compound & space group & system & functional & volume [Å³/atom] \\
\hline
LiCuAl$_2$S$_4$ & I-4 & - & PBE & 19.3 \\
ScMgNiAl & Cmc21 & - & r2SCAN & 17.1 \\
BaMgSi$_2$O$_6$ & I4/mmm & NM calculation & r2SCAN+rVV10 & 13.8 \\
PrPd2Bi2 & P4/nmm & - & r2SCAN & 24.7 \\